| Crystal | Symmetry | Functional | Result |
|---|---|---|---|
| trigonal Cl6 In1 Mg1 Sc1 | #163 | r2SCAN+rVV10 | in-plane electron effective mass m*ab 5.5 m0; conduction-band effective mass along c 3.4 m0 |
| KAgZrSe3 | P21/m | r2SCAN+rVV10 | electron effective mass along [010] 0.38 m0; electron effective mass in a direction tilted 8 degrees from the a axis 0.92 m0; effective mass of electrons at an angle of 8° to the normal of the ab plane 2.9 m0 |
| C14H14N8NiO2 | P21/c | r2SCAN+rVV10 | electron effective mass along [010] 7.2 m0; conduction-band effective mass along c 16 m0; effective mass of electrons normal to the (100) plane 21 m0 |
| monoclinic Ag1 O8 Pu2 | #12 | r2SCAN | electron effective mass along [010] 0.79 m0; electron effective mass in a direction tilted 6 degrees from the a axis 1.1 m0; effective mass of electrons at an angle of 6° to the normal of the ab plane 6.5 m0 |
| monoclinic Ba6 S1 Te5 | #12 | r2SCAN+rVV10 | electron effective mass along [010] 0.41 m0; effective electron mass m*e (⊥ to that direction) 0.40 m0 |
| trigonal Bi1 Cr2 Cs1 O8 | #147 | r2SCAN | in-plane electron effective mass m*ab 2.0 m0; conduction-band effective mass along c 26 m0 |
| Cs2NaBAs2 | C2/m | r2SCAN+rVV10 | electron effective mass me* at 9° to [101̄] 0.38 m0; electron effective mass me* at 9° to [101] 0.68 m0; electron effective mass along [010] 1.0 m0 |
| monoclinic Cs1 Ge1 Lu1 S3 | #11 | r2SCAN+rVV10 | electron effective mass along [010] 0.18 m0; conduction-band effective mass along the [101̄] axis 6.8 m0; electron effective mass me* at 13° to [101] 16 m0 |
| triclinic Ag1 Cd2 Cu1 F8 | #2 | r2SCAN | electron effective mass me* at 18° to [11̄0] 13 m0; electron effective mass me* at 8° to [110] 34 m0 |
| triclinic C₉H₁₆B₁₀N₂ | #2 | r2SCAN+rVV10 | effective mass of electrons at an angle of 13° to the crystallographic c axis 1.7 m0; electron effective mass me* at 25° to [111̄] 4.6 m0; electron effective mass me* at 7° to [11̄0] 9.4 m0 |
| rhombohedral F3 Pt1 | #148 | r2SCAN | in-plane electron effective mass m*ab 3.0 m0; conduction-band effective mass along c 3.4 m0 |
| rhombohedral Na1 S1 Te1 Y1 | #160 | r2SCAN+rVV10 | in-plane electron effective mass m*ab 0.48 m0; conduction-band effective mass along c 0.71 m0 |
| trigonal Ce1 Co1 H8 Li2 | #164 | r2SCAN | in-plane electron effective mass m*ab 0.93 m0; conduction-band effective mass along c 0.60 m0 |
| CsAl(SeO4)2 | C2/m | r2SCAN | electron effective mass along [010] 0.47 m0; electron effective mass in a direction tilted 11 degrees from the a axis 0.67 m0; effective mass of electrons at an angle of 11° to the normal of the ab plane 0.85 m0 |
| triclinic Hg2 Np1 O4 | #2 | r2SCAN+rVV10 | me* along a 1.9 m0; electron effective mass me* at 16° to [011̄] 16 m0; effective mass of electrons (18° from the normal to the a–c plane) 18 m0 |
| 6H-Ba₃NiRu₂O₉ | - | r2SCAN+U | in-plane electron effective mass m*ab 9.8 m0; conduction-band effective mass along c 12 m0 |
| NaAg(NO2)2 | Fdd2 | r2SCAN | me* along a 3.4 m0; conduction-band effective mass along c 6.5 m0; electron effective mass along [010] 15 m0 |
| triclinic C₁₈H₁₅NO₃ | #2 | r2SCAN+rVV10 | electron effective mass me* at 13° to [11̄1] 1.4 m0; electron effective mass me* at 9° to [11̄1̄] 4.7 m0; electron effective mass me* at 25° to [111̄] 11 m0 |
| tetragonal Ba2 Br2 Mg1 S2 | #139 | r2SCAN+rVV10 | in-plane electron effective mass m*ab 1.1 m0; conduction-band effective mass along c 0.48 m0 |
| trigonal Cl8 Li1 Mg2 Rb3 | #164 | r2SCAN+rVV10 | in-plane electron effective mass m*ab 0.45 m0; conduction-band effective mass along c 0.44 m0 |
| orthorhombic K1 Mg1 Se3 Y1 | #63 | r2SCAN+rVV10 | me* along a 0.31 m0; electron effective mass along [010] 1.0 m0; conduction-band effective mass along c 1.3 m0 |
| triclinic K4 S6 Si1 Sn1 | #1 | r2SCAN+rVV10 | effective mass of electrons at an angle of 10° to the crystallographic c axis 0.85 m0; conduction-band effective mass 5° off the bc-plane normal 1.7 m0; effective mass of electrons at an angle of 7° to the crystallographic b axis 2.2 m0 |
| rhombohedral As1 Br1 Ra2 | #166 | r2SCAN+rVV10 | in-plane electron effective mass m*ab 0.46 m0; conduction-band effective mass along c 0.45 m0 |
| Zr2N2S | P-3m1 | r2SCAN | in-plane electron effective mass m*ab 0.35 m0; conduction-band effective mass along c 0.84 m0 |
| orthorhombic Ba3 Cl1 Ga1 Se4 | #62 | r2SCAN+rVV10 | electron effective mass along [010] 0.50 m0; me* along a 0.84 m0; conduction-band effective mass along c 1.5 m0 |
| triclinic C₁₆H₁₂BrN₃S | #2 | r2SCAN+rVV10 | effective mass of electrons at an angle of 9° to the normal of the ab plane 1.4 m0; electron effective mass me* at 14° to [110] 8.0 m0; electron effective mass in a direction tilted 21 degrees from the a axis 20 m0 |
| trigonal Br6 Na1 Pu1 Tl1 | #163 | r2SCAN+rVV10 | conduction-band effective mass along c 21 m0 |
| monoclinic F6 Fr3 La1 | #12 | r2SCAN | conduction-band effective mass 6° off the bc-plane normal 0.41 m0; electron effective mass along [010] 0.44 m0; effective mass of electrons at an angle of 6° to the crystallographic c axis 0.50 m0 |
| triclinic C₁₈H₁₄BrNO₂ | #2 | r2SCAN+rVV10 | effective mass of electrons at an angle of 13° to the crystallographic c axis 1.9 m0; effective mass of electrons at an angle of 19° to the crystallographic b axis 10 m0; conduction-band effective mass 6° off the bc-plane normal 22 m0 |
| monoclinic Ca2 Lu1 O6 Ru1 | #14 | r2SCAN | electron effective mass along [010] 0.63 m0; me* along a 0.93 m0 |
| alpha-LaB₃O₆ | - | r2SCAN | electron effective mass in a direction tilted 7 degrees from the a axis 47 m0 |
| K4Mg3F10 | I4/mmm | r2SCAN | in-plane electron effective mass m*ab 0.59 m0; conduction-band effective mass along c 1.5 m0 |